First-principles data

We ran GGA-PBEsol on TmZnSn2 in P4/nmm, No. 129 and found that its density of electronic states g(E) within roughly 0.2 eV on either side of the Fermi level is 2.689 states/eV per atom, its degree of spin polarisation around E_F is -83.01 % and its largest local spin magnetic moment μ_spin is 1.282 μB.

When TiW2CrN2 in P4mm, No. 99 is calculated with GGA-PBEsol, the density of electronic states g(E) within roughly 0.2 eV on either side of the Fermi level is 0.325 states/eV per atom, the shear modulus (VRH average) is 179.9 GPa, the Young's modulus E in the Hill approximation is 456.4 GPa, the elastic constant C11 is 571.2 GPa, the elastic constant C12 is 250.5 GPa and the elastic constant C13 is 187.7 GPa.